compound; symmetry; case; method; remark; result; experiment
hcp nickel; -; -1.5% uniaxial strain along [0001]; LDA; -; "density of states within about 0.2 eV of the Fermi level 2.024 states/eV per atom; mean Fermi velocity 2.066 10⁵ m/s; spin polarisation near the Fermi level -82.25 %; largest spin moment on one atom 0.620 μB"; unstrained Ni (fcc, Fm-3m): ordered moment 0.6 μB (for Ni, 0 K, neutron diffraction)
Hf6GaAl; P-6m2; -; r²SCAN; -; density of states within about 0.2 eV of the Fermi level 0.720 states/eV per atom; -
ScB2C; Pmma, No. 51; -; r²SCAN; -; density of states within about 0.2 eV of the Fermi level 0.250 states/eV per atom; -
InAlSb2; Cm; -; AM05; doubtful: it relaxed to a cell whose proportions differ from the given one's by over 8%; "density of states within about 0.2 eV of the Fermi level 0.379 states/eV per atom; mean Fermi velocity 9.482 10⁵ m/s"; -